Q: What does r2SCAN+rVV10 give for LiBa2In3 [Cm]?
A: The bulk modulus is 29 GPa.

Q: What does G0W0 from r2SCAN (with r2SCAN's spin-orbit coupling added) give for Ge2Sb2Se5 [P-3m1]?
A: The theoretical least direct gap by G0W0 with spin-orbit coupling is 0.43 eV and the theoretical excess of the least direct gap over the band gap by G0W0 with spin-orbit coupling is 0.00 eV.

Task: estimate the r2SCAN+rVV10 result for Cr3Nb5Se20 [Pm] (remark: the magnetic order is undecided).
Answer: net moment 0.32 μB/atom

Task: estimate the r2SCAN result for a neutral vacancy on the Ni sublattice in LaNiP [P6_3/mmc] (Ni-rich conditions).
Answer: defect formation energy 0.68 eV